Computed values

With r2SCAN meta-GGA, we obtain for FeMo<sub>3</sub>Ta<sub>4</sub> (space group Pmmm) a Ta 5d PDOS per atom integrated over occupied states of 3.9, a centroid of the occupied Ta 5d PDOS (E<sub>F</sub> = 0) of -2.31 eV, a Mo 4d PDOS per atom integrated over occupied states of 5.4, a centroid of the occupied Mo 4d PDOS (E<sub>F</sub> = 0) of -2.17 eV, a Fe 3d PDOS per atom integrated over occupied states of 6.8 and a centroid of the occupied Fe 3d PDOS (E<sub>F</sub> = 0) of -2.02 eV.

With r2SCAN meta-GGA, we obtain for Co5Ir3 (space group Cmmm) a Co 3d PDOS per atom integrated over occupied states of 7.6, a centroid of the occupied Co 3d PDOS (E<sub>F</sub> = 0) of -2.99 eV, an Ir 5d PDOS per atom integrated over occupied states of 8.1 and a centroid of the occupied Ir 5d PDOS (E<sub>F</sub> = 0) of -3.44 eV.